According to GGA-PBEsol, CaSnO3 (space group R-3) (at 6 GPa) (remark: doubtful) has a direction-averaged hole mass mh (harmonic mean) of 1.957 m_0. According to GGA-PBE, W4Se7Te (space group P3m1) has a direction-averaged hole mass mh (harmonic mean) of 1.111 m_0. At the GGA-PBEsol level, TiSi2O6 (space group C222, no. 21) shows a direction-averaged hole mass mh (harmonic mean) of 2.094 m_0. According to rev-vdW-DF2, GeBi4Te7 (space group P-3m1, no. 164) has a direction-averaged hole mass mh (harmonic mean) of 0.079 m_0. At the GGA-PBEsol level, Ba2ZrSnO6 (space group P4/mmm, no. 123) ((001)-plane biaxial strain: +2.4%, cell clamped out of plane) (remark: doubtful) shows a direction-averaged hole mass mh (harmonic mean) of 1.217 m_0. At the r²SCAN level, YSc4N5 (space group C2/m, no. 12) shows a direction-averaged hole mass mh (harmonic mean) of 0.358 m_0. According to r²SCAN, spinel Y2CdS4 (space group Fd-3m, no. 227) (+1.5% (001) biaxial strain) has a direction-averaged hole mass mh (harmonic mean) of 0.615 m_0, a strain energy Es of 2.662 meV atom⁻¹ and an average in-plane stress (tensile positive) of 1.116 GPa. At the r²SCAN level, Sr2HfSnO6 (space group I4/m) (-3% uniaxial strain along [110], other dimensions held) (remark: doubtful) shows a direction-averaged hole mass mh (harmonic mean) of 2.006 m_0. At the r²SCAN level, an atomically thin sheet of SnSb2Te4 (+1.5% in-plane biaxial strain) shows a direction-averaged hole mass mh (harmonic mean) of 0.460 m_0, a strain energy Es of 3.360 meV atom⁻¹ and a mean in-plane 2D stress (positive = tensile) of 1.554 N/m. At the rSCAN level, InBN2 (space group R3m) shows a direction-averaged hole mass mh (harmonic mean) of 0.346 m_0. According to GGA-PBEsol, AgBi2S3Br (space group P21/m, no. 11) (-2.4% axial strain in the [100] direction) has a direction-averaged hole mass mh (harmonic mean) of 0.479 m_0, a strain energy Es of 2.027 meV atom⁻¹ and a tension-positive uniaxial stress of -1.111 GPa. At the DFT-LDA level, MgO (space group Fm-3m) shows a direction-averaged hole mass mh (harmonic mean) of 0.837 m_0. According to DFT-LDA, TiSi3C4 (space group P3m1, no. 156) (-4.5% axial strain in the [11-20] direction) has a direction-averaged hole mass mh (harmonic mean) of 0.716 m_0, a strain energy Es of 28.56 meV atom⁻¹ and a tension-positive uniaxial stress of -19.28 GPa. According to GGA-PBE, BaHI (space group P4/nmm, no. 129) (shear strain of +3.38% between the [100] and [001] directions) has a direction-averaged hole mass mh (harmonic mean) of 0.676 m_0, a strain energy Es of 1.790 meV atom⁻¹ and a τ of 0.561 GPa. According to r²SCAN, MgCdSn2O6 (space group R3, no. 146) has a direction-averaged hole mass mh (harmonic mean) of 2.369 m_0. At the GGA-PBE level, an atomically thin sheet of W2SSe3 (uniaxial strain εyy = +1%, y in-plane and ⊥ shortest lattice vector) shows a direction-averaged hole mass mh (harmonic mean) of 0.435 m_0, a strain energy Es of 1.094 meV atom⁻¹ and a uniaxial stress (tension positive) of 1.167 N/m. At the PBE+D3(BJ) level, InGa3Se2S2 (space group P3m1, no. 156) shows a direction-averaged hole mass mh (harmonic mean) of 0.296 m_0. At the GGA-PBE level, NaBiTi2O6 (space group P4mm, no. 99) shows a direction-averaged hole mass mh (harmonic mean) of 0.508 m_0. According to DFT-LDA, PbZnS2 (space group Cm, no. 8) (+1.5% (010) biaxial strain) has a direction-averaged hole mass mh (harmonic mean) of 0.499 m_0. At the r²SCAN level, Mg3HgO4 (space group Cm) (remark: doubtful) shows a direction-averaged hole mass mh (harmonic mean) of 2.568 m_0. At the GGA-PBEsol level, Sr2HfZrO6 (space group P4/mbm, no. 127) (remark: doubtful) shows a direction-averaged hole mass mh (harmonic mean) of 2.551 m_0. At the GGA-PBE level, Ge3Si3N8 (space group C2) (-1.2% uniaxial strain along [001]) (remark: doubtful) shows a direction-averaged hole mass mh (harmonic mean) of 1.361 m_0. At the GGA-PBEsol level, MnS (space group Cmc21) (+1.5% uniaxial strain along [100], other dimensions held) shows a direction-averaged hole mass mh (harmonic mean) of 1.100 m_0, a largest local magnetic moment (spin contribution) of 3.811 μ_B, a strain energy Es of 0.732 meV atom⁻¹ and a tension-positive uniaxial stress of 1.213 GPa. Measurements on unstrained MnS (α, Fm-3m) find an ordered moment of 5 μB (for Mn, 4.2 K). At the mBJ level, H-LaBO3 shows a direction-averaged hole mass mh (harmonic mean) of 1.706 m_0.